First-principles data

Crystal	System	Method	Remark	Result
an O vacancy with added H near the interface of Al2O3 on As-terminated In0.5Ga0.5As(001)	1.8 Å into the amorphous Al2O3 from interface 1, the upper As-terminated (001) face of In0.5Ga0.5As against Al2O3	HISS	one site in one model; a metastable level in HSE06; the same calculation in HSE06 missed its lab check	E$_{t}$ − E$_{v}$ (0/-1), In$_{0.5}$Ga$_{0.5}$As 0.54 eV
In on P's site near the interface of pseudomorphic In0.5Ga0.5As on InP(001)	8.1 Å into the InP from interface 1, at a site bonded to 4 In	HSE06	one site in one model; this method missed its lab check	E$_{t}$ − E$_{v}$ (+1/0), In$_{0.5}$Ga$_{0.5}$As 0.14 eV; E$_{CBM}$(In$_{0.5}$Ga$_{0.5}$As) − ε(+1/0) 0.37 eV; E$_{t}$ − E$_{v}$ (+1/0), InP 0.60 eV; E$_{CBM}$(InP) − ε(+1/0) 0.72 eV; E$_{t}$ − E$_{v}$ (0/-1), In$_{0.5}$Ga$_{0.5}$As 0.47 eV; E$_{CBM}$(In$_{0.5}$Ga$_{0.5}$As) − ε(0/-1) 0.05 eV